| Formula | Symmetry | Theory | Remark | Result |
|---|---|---|---|---|
| Hf$_5$Fe$_3$ | #123 | r2SCAN | - | bare Drude plasma energy 3.33 eV; smallest principal Drude plasma energy ħω_p 2.70 eV; energy of the lowest-lying plasmon 18.55 eV; negative of the ratio of the real to the imaginary part of the permittivity at 633 nm 0.00; opaque-surface solar absorptance α$_{sol}$ 44 %; fraction of daylight transmitted by a 10-nm-thick film 25 % |
| Sr$_2$Ni$_2$GeN | #71 | r2SCAN | metallic, and in good metals electrons carry most of the heat | ratio of bulk to shear moduli (K/G) 2.01; longitudinal speed of sound 4.88 km s⁻¹; speed of sound (transverse waves) 2.67 km s⁻¹; average elastic wave velocity v$_m$ 2.97 km s⁻¹; θ$_D$ 331 K; minimal lattice thermal conductivity (k$_{min}$) 0.79 W m-1 K-1 |
| Ti$_4$AlC$_2$Sb | #187 | r2SCAN | - | incompressibility 145 GPa |
| HoBi$_2$O$_4$I | #123 | r2SCAN | - | O 2p orbital occupancy per atom 5.0; O 2p-band center vs. VBM (occupied states) -2.79 eV; I 5p orbital occupancy per atom 5.5; I 5p-band center vs. VBM (occupied states) -1.53 eV |
| Ba2Ag8S7 | Pmn21 | HSE06 | - | calculated direct gap E$_g$^dir 2.05 eV; calculated energy gap including spin-orbit interaction 1.93 eV |
| W$_5$CrIr$_6$ | #71 | r2SCAN | - | nearest-neighbour bond length d(Cr–Ir) 2.73 Å; nearest-neighbour bond length d(W–Ir) 2.73 Å |
| LiMoOsAl | #216 | r2SCAN | - | E$_f$ -0.3 eV/atom |
| Ni$_5$Al$_6$ | #71 | r2SCAN | - | worst-axis resistivity scaling figure of merit ρ$_0$ × λ 14.2 ×10⁻¹⁶ Ω m² |
| Ag$_2$PdSn | #216 | r2SCAN | - | Sn 5p orbital occupancy per atom 3.0; centroid of the occupied Sn 5p PDOS (E$_F$ = 0) -3.55 eV |
| CsRbSe | #62 | r²SCAN+rVV10 | - | hole mass along the b-axis 1.5 mₑ; hole effective mass along the a axis 3.4 mₑ; m*$_h$,∥c 3.5 mₑ |
| Y$_2$ScInN | #123 | r2SCAN | - | magnitude of the N quadrupole coupling constant 0.143 MHz; max. NQR freq. (N) 0.107 MHz |
| Na4MnPu3Se8 | R-3m | r²SCAN+rVV10 | - | centroid of the occupied Se 4p PDOS (E$_F$ = 0) -2.57 eV |
| Ag3IrF8 | C2 | HSE06 | - | magnitude of the largest Ir magnetic moment within atomic spheres 0.61 μB; magnitude of the largest Ag magnetic moment within atomic spheres 0.41 μB; magnitude of the largest F magnetic moment within atomic spheres 0.12 μB |
| Sr$_2$(AsO$_4$)Br | #57 | r2SCAN | - | valence-band separation E$_{v1}$ − E$_{v2}$ 0.00 eV |
| GdB$_4$ | #127 | r2SCAN | - | CIE L* 66; CIELAB red-green coordinate a* 2; yellowness (b*) 7; CIELAB chroma C* 7 |
| SrLaAu2 | Amm2 | r2SCAN | - | R(450 nm) 36 %; R(550 nm) 51 %; R(633 nm) 60 %; R(650 nm) 61 % |